DFT results

low-density amorphous InGaZnO4 (5.53 g/cm³), O atom (bonded to 3 In and 1 Zn; 3.04 Å from the defect) at an O vacancy holding two H (charge 0; as two H on metals; the missing O was bonded to 2 In and 1 Zn; nearest metals In at 2.0 Å, Zn at 2.1 Å, In at 2.1 Å, Zn at 3.6 Å and Zn at 3.6 Å)
functional: r²SCAN
remark: such values missed their lab check; a learned potential made the glass
¹⁷O quadrupole coupling constant (C_Q): -1.51 MHz
electric field gradient asymmetry parameter: 0.23

amorphous 4:2:3 indium-gallium-zinc oxide, O atom (bonded to 2 In and 1 Zn at 2.03 to 2.21 Å), no defects, quench #6
functional: r²SCAN with semicore states
remark: such values missed their lab check; a learned potential made the glass
¹⁷O quadrupole coupling constant (C_Q): -3.55 MHz

amorphous 1:1:2 indium-gallium-zinc oxide, O atom (bonded to 1 In and 3 Zn; 3.75 Å from the defect) at an O vacancy holding one H (charge +1; as H on metal; the missing O was bonded to 1 In and 2 Zn; nearest metals Zn at 1.8 Å, Zn at 1.9 Å, In at 2.8 Å, Zn at 2.8 Å and Zn at 3.3 Å)
functional: LAK on r²SCAN geometries
remark: such values missed their lab check; a learned potential made the glass
¹⁷O quadrupole coupling constant (C_Q): -2.60 MHz

amorphous oxide of In and Ga in the atomic ratio 3:1, O atom (bonded to 1 In and 2 Ga; 3.34 Å from the defect) at interstitial H (charge -1; as H on metal; nearest metals In at 1.7 Å, Ga at 2.3 Å, In at 3.0 Å, Ga at 3.2 Å and Ga at 3.2 Å)
functional: LAK on r²SCAN geometries
remark: such values missed their lab check; a learned potential made the glass; the structure isn't a minimum in HSE06; usually not the lowest form at this charge; includes a lasting rearrangement of the glass
¹⁷O quadrupole coupling constant (C_Q): 4.50 MHz

amorphous 3:1:1 indium-gallium-zinc oxide, O atom (bonded to 3 In and 1 Zn; 2.59 Å from the defect) at an O vacancy holding two H (charge 0; as two H on metals; the missing O was bonded to 2 In and 2 Zn; nearest metals Zn at 1.9 Å, In at 2.2 Å, Zn at 2.5 Å, In at 2.5 Å and Zn at 3.0 Å)
functional: HSE06 on r²SCAN geometries
remark: such values missed their lab check; a learned potential made the glass
¹⁷O quadrupole coupling constant (C_Q): -2.35 MHz

amorphous 3:2:1 indium-gallium-zinc oxide, O atom (bonded to 3 In and 1 Ga at 1.85 to 2.25 Å), no defects, quench #1
functional: r²SCAN
remark: such values missed their lab check; a learned potential made the glass
¹⁷O quadrupole coupling constant (C_Q): -2.69 MHz
electric field gradient asymmetry parameter: 0.83

amorphous oxide of In and Zn in the atomic ratio 1:5, O atom (bonded to 1 In and 3 Zn; 2.79 Å from the defect) at an O vacancy holding one H (charge +1; as H on metal; the missing O was bonded to 1 In and 3 Zn; nearest metals Zn at 1.9 Å, Zn at 2.0 Å, In at 2.4 Å, Zn at 2.8 Å and Zn at 3.1 Å)
functional: r²SCAN
remark: such values missed their lab check; a learned potential made the glass
¹⁷O quadrupole coupling constant (C_Q): 3.12 MHz
electric field gradient asymmetry parameter: 0.79

amorphous In-Zn oxide (In:Zn = 1:3), O atom (bonded to 1 In and 3 Zn at 1.92 to 2.20 Å) (the lower in coupling of 2 such), defect-free, quenched sample 3
functional: r²SCAN
remark: such values missed their lab check; a learned potential made the glass
¹⁷O quadrupole coupling constant (C_Q): 2.04 MHz
electric field gradient asymmetry parameter: 0.78

amorphous 1:4:1 indium-gallium-zinc oxide, O atom (bonded to 1 In and 2 Ga; 3.95 Å from the defect) at interstitial H (charge +1; as a hydroxyl; nearest metals Ga at 2.5 Å, Ga at 2.5 Å, Ga at 2.7 Å, Ga at 2.7 Å and Ga at 2.8 Å)
functional: LAK on r²SCAN geometries
remark: such values missed their lab check; a learned potential made the glass
¹⁷O quadrupole coupling constant (C_Q): 5.08 MHz

amorphous oxide of Ga and Zn in the atomic ratio 2:1, O atom (bonded to 2 Ga and 1 Zn; 3.50 Å from the defect) at an O vacancy holding one H (charge +1; as H on metal; the missing O was bonded to 2 Ga and 1 Zn; nearest metals Ga at 1.8 Å, Zn at 2.0 Å, Ga at 2.5 Å, Zn at 3.1 Å and Ga at 3.3 Å)
functional: HSE06 on r²SCAN geometries
remark: such values missed their lab check; a learned potential made the glass
¹⁷O quadrupole coupling constant (C_Q): 4.76 MHz

amorphous Ga-Zn oxide (Ga:Zn = 1:2), O atom (bonded to 1 Ga and 2 Zn; 3.11 Å from the defect) at an O vacancy holding one H (charge -1; as H on metal; the missing O was bonded to 2 Ga and 2 Zn; nearest metals Ga at 1.8 Å, Zn at 2.6 Å, Zn at 2.8 Å, Zn at 3.3 Å and Zn at 3.4 Å)
functional: LAK on r²SCAN geometries
remark: such values missed their lab check; a learned potential made the glass; metals trap two of the electrons, and in HSE06 such forms are almost never as stable as charge +1; includes a lasting rearrangement of the glass
¹⁷O quadrupole coupling constant (C_Q): 4.41 MHz

amorphous 2:1:2 indium-gallium-zinc oxide, O atom (bonded to 2 In and 1 Zn at 1.88 to 2.15 Å), no defects, quench #1
functional: r²SCAN with semicore states
remark: such values missed their lab check; a learned potential made the glass
¹⁷O quadrupole coupling constant (C_Q): 5.72 MHz

amorphous 1:3:2 indium-gallium-zinc oxide, O atom (bonded to 2 Ga and 1 Zn; 3.23 Å from the defect) at interstitial H (charge -1; as H on metal; nearest metals Zn at 1.6 Å, Ga at 1.8 Å, Zn at 2.8 Å, Zn at 2.9 Å and Ga at 2.9 Å)
functional: LAK on r²SCAN geometries
remark: such values missed their lab check; a learned potential made the glass; usually not the lowest form at this charge
¹⁷O quadrupole coupling constant (C_Q): 4.60 MHz

amorphous oxide of In and Ga in the atomic ratio 1:1, O atom (bonded to 1 In and 2 Ga at 1.91 to 2.15 Å), no defects, quench #2
functional: r²SCAN
remark: such values missed their lab check; a learned potential made the glass
¹⁷O quadrupole coupling constant (C_Q): 5.86 MHz
electric field gradient asymmetry parameter: 0.55

a-Ga2O3, O atom (bonded to 3 Ga; 3.52 Å from the defect) at interstitial H (charge +1; as a hydroxyl; nearest metals Ga at 2.4 Å, Ga at 2.5 Å, Ga at 2.7 Å, Ga at 3.1 Å and Ga at 3.3 Å)
functional: HSE06 on r²SCAN geometries
remark: such values missed their lab check; a learned potential made the glass; includes a lasting rearrangement of the glass
¹⁷O quadrupole coupling constant (C_Q): 5.41 MHz

amorphous 2:1:1 indium-gallium-zinc oxide, O atom (bonded to 1 In, 1 Ga and 2 Zn at 1.85 to 2.20 Å), no defects, quench #3
functional: LAK on r²SCAN geometries
remark: such values missed their lab check; a learned potential made the glass
¹⁷O quadrupole coupling constant (C_Q): 2.78 MHz